Simulation summary

Zr4HfC4 in I4/m, tetragonal by OFR2 => density of electronic states g(E) within roughly 0.2 eV on either side of the Fermi level 0.262 states/eV per atom
OsSn2 in I4/mcm, -3% uniaxial strain along [100] by DFT (r2SCAN) => density of electronic states g(E) within roughly 0.2 eV on either side of the Fermi level 0.628 states/eV per atom, strain energy 11.78 meV/atom, axial stress under uniaxial loading (tensile positive) -6.562 GPa
Y2MnNi4As3 in P-4m2 by hybrid DFT (HSE06) => density of electronic states g(E) within roughly 0.2 eV on either side of the Fermi level 0.370 states/eV per atom, spin polarization near the Fermi level 9.95 %, maximum site-projected spin moment 4.035 Bohr magnetons
Ir2AgZn5 in I4/mmm, tetragonal, fixed Ir2CuZn5 cell by vdW-DF-C09 => density of electronic states g(E) within roughly 0.2 eV on either side of the Fermi level 0.327 states/eV per atom
rocksalt neptunium monophosphide by hybrid DFT (HSE06) => density of electronic states g(E) within roughly 0.2 eV on either side of the Fermi level 0.609 states/eV per atom, spin polarization near the Fermi level 61.70 %, maximum site-projected spin moment 3.286 Bohr magnetons [experiment: ordered moment 1.8 μB (NaCl type, for Np, smaller of two moments in 3+3- structure)]
Rh5Co in P-3m1, trigonal, +1% biaxial strain parallel to (0001), zero out-of-plane strain by hybrid DFT (HSE06) => density of electronic states g(E) within roughly 0.2 eV on either side of the Fermi level 0.735 states/eV per atom, spin polarization near the Fermi level -11.93 %, maximum site-projected spin moment 2.333 Bohr magnetons
La3RuSn in Pm-3m by LDA (VWN) => density of electronic states g(E) within roughly 0.2 eV on either side of the Fermi level 0.602 states/eV per atom
PbCrF6 in R-3m, rhombohedral, fixed PbRhF6 cell by DFT (r2SCAN) => density of electronic states g(E) within roughly 0.2 eV on either side of the Fermi level 0.650 states/eV per atom, spin polarization near the Fermi level 100 %, maximum site-projected spin moment 2.039 Bohr magnetons
Ti2Rh in I4/mmm, tetragonal, +1.5% axial strain in the [001] direction by BLYP => density of electronic states g(E) within roughly 0.2 eV on either side of the Fermi level 0.500 states/eV per atom, mean Fermi speed 4.012 10⁵ m/s
HgCu8 in I4/mmm, tetragonal by DFT (LDA) => density of electronic states g(E) within roughly 0.2 eV on either side of the Fermi level 0.301 states/eV per atom
ordered In0.75Al0.25Sn in Cmmm, orthorhombic by AM05 (remark: doubtful: the k-mesh, or the interpolation on it, may be too coarse) => density of electronic states g(E) within roughly 0.2 eV on either side of the Fermi level 0.497 states/eV per atom
SrAl6 in P4/mmm, tetragonal by DFT (PBEsol) => density of electronic states g(E) within roughly 0.2 eV on either side of the Fermi level 0.329 states/eV per atom
Cr3Co in Pm-3n, cubic, +1.6% axial strain in the [001] direction by DFT (LDA) => density of electronic states g(E) within roughly 0.2 eV on either side of the Fermi level 1.640 states/eV per atom, spin polarization near the Fermi level -3.80 %, maximum site-projected spin moment 0.380 Bohr magnetons
AuGe4 in Ccce, orthorhombic by hybrid DFT (HSE06) (remark: doubtful: the k-mesh, or the interpolation on it, may be too coarse) => density of electronic states g(E) within roughly 0.2 eV on either side of the Fermi level 0.362 states/eV per atom
HfAgZn6 in P4/mmm by DFT (PBEsol) => density of electronic states g(E) within roughly 0.2 eV on either side of the Fermi level 0.296 states/eV per atom
UAg2 in Cmcm, orthorhombic by hybrid DFT (HSE06) => density of electronic states g(E) within roughly 0.2 eV on either side of the Fermi level 0.586 states/eV per atom, spin polarization near the Fermi level 18.35 %, maximum site-projected spin moment 2.923 Bohr magnetons